Within HSE12s, an As_Sb center (site 2 of 3) in Ba₂Rh₃PdSb₄ (C222, #21) (1/12 substitution) is found to have a density of states within about 0.4 eV of the Fermi level of 0.430 states/eV per atom.

Within vdW-DF3-opt1, AlIn2GaP3Sb (Pm) is found to have a hole mass (harmonic mean over directions) of 0.118 m_e and an energy of mixing from In3GaP3Sb and Al3GaP3Sb in the Amm2 structure of 5.555 meV/atom.

The (110) surface of Li2CdGeS4 (Pmn21) (10.2 Å film) was studied in DFT-LDA, where its ionization potential equals 6.08 eV.

Within MACE-MPA-0 (machine-learned potential), HfTiAu₂ (C2/m, #12) is found to have a formation energy of -0.39 eV/atom.

Within DFT-LDA, a V_Cl[0] center (next to 2 Li and 1 Tl) in LiTlCl₄ (C2/m, #12) (36 atoms per supercell) (remark: doubtful) is found to have a net spin moment of the cell of 0.478 μB and a largest spin moment on one atom of 0.164 μB.

Within r2SCAN meta-GGA, a V_Pt[0] center in SrPt₂Zn₄ (P4₂/mnm, #136) (28 atoms per supercell) is found to have a mean outward shift of the defect site's first shell of neighbours of -0.001 Å and a largest shift of a host atom of 0.105 Å.

Within DFT-LDA, a Cl_S center in CsIrS₂ (P6₃/mmc, #194) (1/16 substitution) is found to have a theoretical widest gap near the Fermi level of 0.814 eV and a theoretical gap between filled and empty levels of 0.000 eV.

Within BEEF-vdW, the (110) surface of CuSnBiTe3 (P21/m) (7.7 Å film) (remark: doubtful: it includes the strain energy of another functional's geometry) is found to have a surface energy of 0.21 J/m2.

Within r2SCAN+D3(BJ), a Vac_S[0] center (next to 1 Hf and 2 V) in a sheet of Hf₂VS₄Te₂ (27 atoms per supercell) is found to have a density of states within about 0.4 eV of the Fermi level of 0.221 states/eV per atom, a spin polarisation near the Fermi level of 61.49 %, a net spin moment of the cell of 6.377 μB and a largest spin moment on one atom of 1.951 μB.

A V_Ti[0] center (5-fold site) in Ti₄N₃ (I4/mmm, #139) (35-atom cell, Ti-rich growth conditions) was studied in GGA-PBEsol, where its formation energy equals 4.59 eV.

Within HSE06 hybrid DFT, La₂Rh₂Pd (Immm, #71) (remark: doubtful: it includes the strain energy of another functional's geometry) is found to have a formation energy of -0.88 eV/atom.

The (110) facet of Pt₄Pd₅Zn₄ (I4/m, #87) (t_film = 6.8 Å) was studied in GGA-PBEsol, where its work function equals 5.05 eV.

A Bᵢ[0] center in Ba₃Mg₄Au₄ (Immm, #71) (33 atoms per supercell) was studied in r2SCAN+SOC, where its density of states within about 0.4 eV of the Fermi level equals 0.524 states/eV per atom.

The (11-20) surface of CdZn2S2Te (P3m1) (4.1 Å film) was studied in HSE06 hybrid DFT, where its surface energy equals 0.22 J/m2.

The (100) facet of BaSnNb₂O₈ (C2/m, #12) (t_film = 9.0 Å) was studied in DFT-LDA, where its electron affinity equals 4.45 eV.

A sheet of TaSnSSe3 (Pm) (1 layer) was studied in optPBE-vdW, where its density of states within about 0.2 eV of the Fermi level equals 0.392 states/eV per atom.